Computed values

With r2SCAN+SOC, we obtain for MgTi2Ir2 (P4/mbm) an electronic density of states near the Fermi level (within about 0.2 eV) of 0.611 states/eV per atom.
Calculations on Zn2MgTe3 (C2221) with HSE06 yield a volume of 31 A^3/atom.
Calculations on Gd at the Ta position (GdTa) in 2H-TaS2 (12.5% Gd-doped) with rVV10 yield an a-axis lattice constant of 3.429 angstrom, a lattice constant c of 12.12 angstrom, an average bond length at the dopant site (6 nearest neighbors) of 2.674 angstrom and a relative variation of the volume per atom of 3.807 %.
With TPSS, we obtain for a neutral N monovacancy (VN) (next to 3 Ge and 1 Si) in ZrGe4SiN8 (R3m) (28-atom supercell, elemental reference states) (remark: doubtful: it includes the strain energy of another functional's geometry) a ΔEf of 3.0 eV.
With WC, we obtain for a ZnCo4(110) slab (I4/m) (3.9 Å thick film) a magnetization M of 1.4 μB per atom.
Calculations on a neutral Ta monovacancy (VTa) in TaHfScO6 (P42nm) (periodic cell with 36 atoms) with DD-RSH-CAM (remark: doubtful) yield a calculated widest gap in the density of states around EF of 2.934 eV.
With GGA-PBEsol, we obtain for a (110)-cut slab of Fe5O8 (~10 Å thick, outermost O replaced by Se) a calculated band gap of 0.0 eV.
With SevenNet-0 (machine-learned potential), we obtain for IrV11 (Immm) an isotropic shear modulus μ (Hill approximation) of 22.32 GPa, a Young's modulus (Voigt–Reuss–Hill average) of 64.69 GPa, a Poisson's ratio (Voigt–Reuss–Hill average) of 0.449, a longitudinal sound speed in the polycrystalline material of 5.585 km/s, a transverse sound velocity vt of the polycrystalline aggregate of 1.701 km/s and a Debye temperature (elastic) of 242.3 K.